1. Mn2 Ni9 Sb1 [P4/mmm], neutral antimony-on-manganese antisite defect, relative to the pure elements, supercell of 48 atoms: PBEsol formation enthalpy -0.3 eV
2. TiRu2Ni2Al3 [Cm], Sc substituting for Ti, 1 in 4: HISS mean density of states in a window of roughly ±0.4 eV centred on EF 0.261 states/eV per atom
3. Hg1 Mg2 Se3 [Cc]: PBEsol (remark: without LO-TO splitting) maximum zone-center phonon frequency (no LO-TO splitting) 292 1/cm
4. Ni1 O6 Sr2 U1 [Fm-3m]: LDA+U computed band gap 1.3 eV